## W2C [P-31m], Co migration by the vacancy mechanism, on W's site, paired with a vacancy of W
RPBE on r2SCAN geometries results
transition-state cobalt magnetic moment: 0.74 μB

## gas-phase dissociative ionization e⁻ + NbMe2 → NbMe + CH3⁺ + 2 e⁻
PBE0-D3(BJ)//ωB97X-D3(BJ) results
remark: not checked against measurements
0 K thermochemical threshold energy: 12.72 eV

## vacuum-separated HfO2 (110) slab containing 8 cation planes and constructed from the tetragonal structure (space group P42/nmc), indexed on a 3.6 × 3.6 × 5.2 Å cell, bare
one-shot HSE06 on r2SCAN+rVV10 orbitals and geometries results
remark: this method missed its lab check; it may have no barrier to the lower form; only metastable; the k-mesh can miss a band edge
IP (bulk VBM, average of both sides): 8.91 eV

## cubic SrTiO3 [Pm-3m], Si on O's site, in the growth that favours it most, with chemical potentials relative to the elements of -0.59 eV for Si and -5.03 eV for O
r2SCAN with HSE06 band edges + a hydrogenic model with r2SCAN's band mass results
remark: the perfect host is probably unstable at 0 K; not checked against measurements
defect formation energy of the +1 charge state for E_F at the valence band edge: 2.31 eV
defect formation energy of the 0 charge state for E_F at the valence band edge: 5.64 eV